According to GGA-PBEsol, Ga1 In2 P2 Sb1 (space group P3m1, trigonal) has a lattice constant a of 4.205 angstrom and a cell length c of 20.71 angstrom.